Task: estimate the rev-vdW-DF2 result for the dissociation of adsorbed H₂ into 2 H adatoms on Mo(110) at a Cp coverage of 2.3 nm⁻² (lateral cell area: 1.75 nm²) (remark: this method missed its lab check on clean surfaces' barriers).
Answer: reverse activation barrier from the separately adsorbed products 0.96 eV and energy of the transition state relative to the gas-phase reactant -0.42 eV

Task: estimate the rev-vdW-DF2 result for O₂* decomposition into 2 O* over O-covered, Si-terminated tetragonal MoSi₂(112) (7.3 O/nm² before reaction) (lateral cell area: 1.24 nm²) (remark: this method missed its lab check on clean surfaces' barriers; the surface itself rearranges; the layer rearranges into a lower form than its reference; the layer has a lower arrangement that the search missed; counts from the reactant's rearranged layer; the top may be too high, as its layer is in a higher form than the reactant's; may include a further rebuilding of the surface).
Answer: reverse activation barrier from the separately adsorbed products 6.23 eV

Q: What does RPBE//rev-vdW-DF2 give for the reaction H2* + Cl* → HCl* + H* on Rh(111) precovered with 4.0 Cl per nm² (1.01 nm² cell) (remark: an adsorbed state may be short-lived; a stray imaginary mode, so a lower structure may lie near; DFT didn't follow the whole path; the top lies below the separated reactants or products)?
A: The reverse activation barrier from the separately adsorbed products is -0.32 eV.

Q: What does RPBE//rev-vdW-DF2 give for the reaction HCl* → Cl* + H* on Al-terminated θ-CuAl2(001) precovered with 5.5 Cl per nm² (lateral cell area: 1.46 nm²)?
A: The reverse activation barrier from the separately adsorbed products is 1.09 eV.

Q: What does r²SCAN+rVV10//rev-vdW-DF2 give for the dissociation of adsorbed CH₃CH₂I into adsorbed CH₂CH₂I and H on CH₃-precovered Ru(0001) (5.9 CH₃ per nm²) (lateral cell area: 1.02 nm²) (remark: the same calculation in rev-vdW-DF2 missed its lab check on clean surfaces' barriers; an adsorbed state may be short-lived; the saddle is mainly another motion than the bond's breaking; further bonds break past the saddle; the top lies below the separated reactants or products)?
A: The reverse activation barrier from the separately adsorbed products is -0.09 eV.

Q: What does rev-vdW-DF2 give for the surface reaction SiCl₂_ad → SiCl_ad + Cl_ad on Si-precovered, Si-terminated C54-TiSi₂(111) (17.6 Si_ad nm⁻²) (lateral cell area: 1.36 nm²) (remark: this method missed its lab check on clean surfaces' barriers; the surface itself rearranges; the layer rearranges into a lower form than its reference; an adsorbed state may be short-lived; the layer has a lower arrangement that the search missed; the search may have missed a lower arrangement of the layer)?
A: The reverse activation barrier from the separately adsorbed products is 0.75 eV.

Q: What does RPBE//rev-vdW-DF2 give for the reaction C2H2* → 2 CH* on Ir(111) precovered with 23.3 B per nm² (1.03 nm² cell) (remark: the surface itself rearranges; the layer rearranges into a lower form than its reference; the saddle has no imaginary mode on a rigid slab; the layer rearranges into a higher form than its reference, and a lower one may exist; the search may have missed a lower arrangement of the layer)?
A: The reverse activation barrier from the separately adsorbed products is 2.36 eV.